Crystal	Space group	Case	Theory	Remark	Result
6H-ZnS	-	Al$_\text{Zn}$ defect, 2b position, (x, y, z) = (1/3, 2/3, 0.17), growth chemical potentials giving the defect its lowest E$_{form}$	r2SCAN with HSE06 band edges	-	E$_{form}$ at the VBM (q = +1) -2.02 eV; E$_{form}$ at the VBM (q = 0) 1.33 eV; E$_{form}$ at the VBM (q = -1) 5.19 eV
Ba$_{2}$AgAu$_{3}$Zn$_{4}$	P$\bar{4}$m2	(001) face, top layer Zn, then AgAu	DFT-r2SCAN	-	vacuum work function 4.10 eV
wurtzite AlN	P6$_{3}$mc	Ge$_\text{Al}$-S$_\text{N}$ complex	DFT-HSE06	-	binding energy (Ge$_\text{Al}^{+}$ + S$_\text{N}^{+}$ → (Ge$_\text{Al}$-S$_\text{N}$)$^{2+}$, positive = bound) -0.66 eV; binding energy (Ge$_\text{Al}^{-}$ + S$_\text{N}^{+}$ → (Ge$_\text{Al}$-S$_\text{N}$)$^{0}$, positive = bound) 1.11 eV; binding energy (Ge$_\text{Al}^{-}$ + S$_\text{N}^{0}$ → (Ge$_\text{Al}$-S$_\text{N}$)$^{-}$, positive = bound) 1.11 eV; binding energy (Ge$_\text{Al}^{-}$ + S$_\text{N}^{0}$ + e⁻ → (Ge$_\text{Al}$-S$_\text{N}$)$^{2-}$, positive = bound) 1.19 eV
Zn$_{2}$SeS	P$\bar{4}$m2	Ce$_\text{Zn}$ defect	r2SCAN with HSE06 band edges	-	E(2+/+) - E$_{VBM}$ 0.01 eV; E$_{CBM}$ - E(2+/+) 2.75 eV; E(+/0) - E$_{VBM}$ 2.58 eV; E$_{CBM}$ - E(+/0) 0.18 eV
Ag$_{2}$GaAlS$_{4}$	I$\bar{4}$	F$_\text{S}$ defect	r2SCAN with HSE06 band edges	further charges may be stable	E(+/-) - E$_{VBM}$ 1.75 eV; E$_{CBM}$ - E(+/-) 0.96 eV
CuWO4	P-1	(01-1) surface, ending in O over Cu	DFT-r2SCAN	-	Δz of surface O (positive away from the slab center) -0.04 Å
SrCuSeF	P4/nmm	O on F's site	DFT-HSE06	-	E(0/-) - E$_{VBM}$ 0.11 eV; E$_{CBM}$ - E(0/-) 2.38 eV
Ag2MgSnS4	I-4	Sb on Sn's site, in the growth that favours it most	r2SCAN with HSE06 band edges	-	E$_{form}$ at the VBM (q = +1) -0.26 eV; E$_{form}$ at the VBM (q = 0) 0.89 eV; E$_{form}$ at the VBM (q = -1) 2.57 eV